Calculated properties

Fe2O9S2 (C2/m, monoclinic)
functional: r²SCAN+U
average volume per atom: 11.9 A^3/atom